Simulation summary

- CSi2Ge (space group #31): r2SCAN meta-GGA average Ge nearest-neighbor distance 2.021 Å
- Mg3SiGe (space group Pmc21): r2SCAN meta-GGA average Ge nearest-neighbor distance 2.404 Å